Computed values

formula	symmetry	functional	result
monoclinic ZrSn2Br8	C2/m, No. 12	r²SCAN + SOC	spin splitting ΔEVB 0.00 meV; linear-in-k valence-band spin-splitting parameter 0.00 eV Å; spin-orbit-induced spin splitting in the conduction band 0.00 meV; spin-splitting parameter α of the conduction band 0.00 eV Å
tetragonal KTl(CN)4	I41/a, No. 88	r²SCAN + SOC	spin splitting ΔEVB 0.00 meV; linear-in-k valence-band spin-splitting parameter 0.00 eV Å; spin-orbit-induced spin splitting in the conduction band 0.00 meV; spin-splitting parameter α of the conduction band 0.00 eV Å
monoclinic Rb3K2ReO6	C2/m, No. 12	r²SCAN + SOC	spin splitting ΔEVB 0.00 meV; linear-in-k valence-band spin-splitting parameter 0.00 eV Å; spin-orbit-induced spin splitting in the conduction band 0.00 meV; spin-splitting parameter α of the conduction band 0.00 eV Å
LaCu4In	F-43m	r²SCAN + SOC	spin splitting ΔEVB 36 meV; spin-orbit-induced spin splitting in the conduction band 0.00 meV
triclinic Th(HSO4)2(SO4)	P-1, No. 2	r²SCAN + SOC	spin splitting ΔEVB 0.00 meV; linear-in-k valence-band spin-splitting parameter 0.00 eV Å; spin-orbit-induced spin splitting in the conduction band 0.00 meV; spin-splitting parameter α of the conduction band 0.00 eV Å
BaNbVO6	P3	r²SCAN + SOC	spin splitting ΔEVB 0.00 meV; spin-orbit-induced spin splitting in the conduction band 15 meV
C19H16ClRh	C2	r²SCAN + SOC	spin splitting ΔEVB 3 meV; spin-orbit-induced spin splitting in the conduction band 0.00 meV
Ra2PtH6	Cmce	r²SCAN + SOC	spin splitting ΔEVB 0.00 meV; linear-in-k valence-band spin-splitting parameter 0.00 eV Å; spin-orbit-induced spin splitting in the conduction band 0.00 meV; spin-splitting parameter α of the conduction band 0.00 eV Å
triclinic BiXeF9	P-1, No. 2	r²SCAN + SOC	spin splitting ΔEVB 0.00 meV; linear-in-k valence-band spin-splitting parameter 0.00 eV Å; spin-orbit-induced spin splitting in the conduction band 0.00 meV; spin-splitting parameter α of the conduction band 0.00 eV Å
tetragonal AuScTe2	P-421m, No. 113	r²SCAN + SOC	spin splitting ΔEVB 34 meV; linear-in-k valence-band spin-splitting parameter 0.91 eV Å; spin-orbit-induced spin splitting in the conduction band 10 meV
monoclinic NaInF3	C2/m, No. 12	r²SCAN + SOC	spin splitting ΔEVB 0.00 meV; linear-in-k valence-band spin-splitting parameter 0.00 eV Å; spin-orbit-induced spin splitting in the conduction band 0.00 meV; spin-splitting parameter α of the conduction band 0.00 eV Å
trigonal Cs2SeO3	P-3m1, No. 164	r²SCAN + SOC	spin splitting ΔEVB 0.00 meV; linear-in-k valence-band spin-splitting parameter 0.00 eV Å; spin-orbit-induced spin splitting in the conduction band 0.00 meV; spin-splitting parameter α of the conduction band 0.00 eV Å